| crystal | symmetry | case | functional | remark | Seebeck coefficient at 300 K (doping 1e+18 per cm³) [μV/K] | Seebeck coefficient at 300 K (doping 1e+19 per cm³) [μV/K] | Seebeck coefficient at 300 K (doping 1e+20 per cm³) [μV/K] | Seebeck coefficient at 300 K (doping 1e+21 per cm³) [μV/K] |
|---|---|---|---|---|---|---|---|---|
| BaGa2SiS6 | P1 | holes | HSE06 + SOC | - | 694 | 496 | 301 | 121 |
| rhombohedral GeN3Sr3 | R-3, No. 148 | p-type carriers | r²SCAN + SOC | The undoped crystal's own electrons and holes change the coefficient by 10 μV/K or more up to 10¹⁹ per cm³ at 600 K and up to 10²⁰ at 900 K, and the second set's often at heavier doping and lower temperature too. Those values, of which some even have their sign reversed, hang on the gap, and on giving electrons and holes the same relaxation time. r2SCAN usually makes a gap too narrow. HSE06 gives these bands a gap of 0.79 eV | 597 | 400 | 210 | 64 |
| monoclinic C18H12N6O4Zn | C2, No. 5 | p-type carriers | r²SCAN + SOC | The holes are so heavy that they may hop rather than move in bands, which the calculation assumes | 685 | 487 | 292 | 115 |
| YScF6 | Fm-3m | holes | r²SCAN + SOC | - | 828 | 630 | 432 | 234 |